Simulation summary

Task: estimate the HSE06 hybrid DFT result for germanium carbide (GeC) in R3m, rhombohedral.
Answer: computed smallest direct gap 4.299 eV

Q: What does r²SCAN+D3(BJ) give for C2H6Mg in P21/c?
A: The ρ is 1.212 g cm⁻³, the average nearest-neighbor distance is 1.211 angstrom, the lattice constant a is 3.826 angstrom, the cell length b is 6.241 angstrom, the c-axis length is 7.250 angstrom and the β angle of the conventional unit cell is 120.6 °.

Task: estimate the B3PW91 result for Bi2CuAgO4 in P-6m2 (on the lattice of Y2CuAgO4).
Answer: computed band gap E_g 1.82 eV

In experiments on unstrained NbSe2 (2H, P63/mmc), the band gap is 0 eV (a metal, no gap).
Task: estimate the HSE06+D3(BJ) result for 2H-niobium(IV) selenide in P63/mmc, hexagonal (uniaxial [11-20] strain of +2%, laterally clamped).
Answer: computed band gap E_g 0.00 eV

Q: What does r2SCAN meta-GGA give for Al2 Au2 Sr1 Zn2 in R-3m, rhombohedral?
A: The V/N is 20.6 Å^3/atom.

Q: What does r2SCAN meta-GGA give for Pb4S2SeTe in R-3m (R-3m order with 20% unlike pairs)?
A: The ρ is 7.799 g cm⁻³, the average nearest-neighbor distance is 3.055 angstrom, the lattice constant a is 4.360 angstrom and the c-axis length is 85.33 angstrom.

Task: estimate the rVV10 result for C10H8Cl2AgI2N2 in P-1 (-1.2% biaxial strain in the (001) plane).
Answer: computed band gap E_g 0.00 eV

Task: estimate the r2SCAN meta-GGA result for Mg1 S6 Se1 Zn6 in R3m, rhombohedral ((0001) biaxial strain, ε = -2%).
Answer: lattice constant a 3.785 angstrom, c-axis length 67.20 angstrom, ρ 4.111 g cm⁻³, average nearest-neighbor distance 2.332 angstrom, shortest S–X distance (X in the first shell) 2.313 angstrom and distance from sulfur to the furthest atom in its first coordination sphere 2.448 angstrom

Task: estimate the GGA-PBEsol result for PdAuAg2Sn6 in P2.
Answer: R(589 nm) 77.63 %, refractive index at 589 nm 2.087, imaginary part of the refractive index at 589 nm 5.272, refractive index at 193 nm 0.662 and imaginary part of the refractive index at 193 nm 1.943

Q: What does GGA-PBEsol give for Br6 Ir1 Na2 in Fm-3m, cubic?
A: The formation energy per atom is -0.90 eV atom⁻¹.

Q: What does r2SCAN meta-GGA give for Al3 Fe5 in Cmmm, orthorhombic (remark: doubtful: it relaxed to a cell whose proportions differ from the given one's by over 8%)?
A: The frequency of the lowest Γ-point optical mode (negative values denote imaginary frequencies) is -39.01 cm^-1, the R(589 nm) is 50.41 %, the refractive index at 589 nm is 3.047, the imaginary part of the refractive index at 589 nm is 2.864, the refractive index at 193 nm is 1.910 and the imaginary part of the refractive index at 193 nm is 2.002.

Task: estimate the HSE06 hybrid DFT result for B2 Ga1 In4 P7 in Imm2, orthorhombic ((010) biaxial strain, ε = +2%).
Answer: computed band gap E_g 1.08 eV

Q: What does r2SCAN meta-GGA give for ordered Cd0.8Mg0.2Se in I-4, tetragonal?
A: The V/N is 28.3 Å^3/atom.

Q: What does r²SCAN+D3(BJ) give for Al2 As3 Ga4 P3 in Pm, monoclinic (uniaxial [100] strain of +3.6%, laterally clamped)?
A: The electron band mass is 0.20 m₀.

Task: estimate the GLLB-SC result for Ba1 F1 Ge1 Sc1 in P4/nmm, tetragonal.
Answer: electron band mass 2.48 m₀

Q: What does TASK give for Mg2 Mo1 O5 in Cmcm, orthorhombic (under 5 GPa)?
A: The electron band mass is 1.37 m₀.